Calculated properties

r²SCAN predicts that Bi1 Cr2 Ga1 S6 (P21/m) has a bulk modulus of 51 GPa.

r2SCAN+U gives Ba3 Fe2 O9 Y1 (P-3m1) a bulk modulus of 129 GPa.